Simulation summary

[r2SCAN] Fr2RbH3 (space group I4/mmm), (100) in-plane biaxial strain of -3%, no out-of-plane cell relaxation: static dielectric constant κ = 9.4
[AM05] half-Heusler lithium zinc phosphide: lowest zone-center optical phonon frequency (negative if imaginary) = 245.4 cm-1